DFT results

Within r2SCAN meta-GGA, SrIn4 (C2/m) is found to have a mass per unit volume of 6.38 g/cm^3, a decomposition energy ΔEd (compound minus competing phases) of -10 meV per atom, an E_coh per atom of 2.68 eV per atom and a DOS(EF) of 0.32 per eV per atom.